compound	space group	case	theory	remark	result
Al₄LaOs	Pmma, #51	+1.2% biaxial strain in the (010) plane	r²SCAN	doubtful	strain energy per atom 2.679 meV per atom
CuNpOSb	P4/nmm, #129	+3.6% shear strain between [110] and [001]	CHGNet 0.3.0 (machine-learned potential)	doubtful: it relaxed to a cell whose proportions differ from the given one's by over 8%	strain energy per atom 0.982 meV per atom; τ_shear 0.469 GPa
PbSeSnTe	P4/nmm, #129	+0.75% biaxial strain in the (001) plane	r2SCAN+rVV10	-	strain energy per atom 1.384 meV per atom; mean biaxial stress (tension positive) 0.985 GPa
GaNaTe₂	P4̄m2, #115	+1% biaxial strain in the (001) plane, other dimensions held	PET-OMat-S (machine-learned potential)	-	strain energy per atom 1.219 meV per atom; mean biaxial stress (tension positive) 0.537 GPa
LaSn	Cmcm, #63	+1.5% shear strain between [100] and [010]	SevenNet-0 (machine-learned potential)	-	strain energy per atom 0.212 meV per atom; τ_shear 0.141 GPa
ScO2	C2/m	+2.4% biaxial strain in the (001) plane	GGA-PBEsol	doubtful: two programs disagree under PBEsol	strain energy per atom 10.45 meV per atom
Al₂As₂In₃P₃	R3m, #160	-3.6% biaxial strain in the (0001) plane	GFN1-xTB (tight binding)	-	strain energy per atom 23.30 meV per atom; mean biaxial stress (tension positive) -4.388 GPa
PdSe₂ (palladium diselenide)	P2₁/c, #14	-3% biaxial strain in the (010) plane, other dimensions held	optPBE-vdW	-	strain energy per atom 14.26 meV per atom; mean biaxial stress (tension positive) -3.409 GPa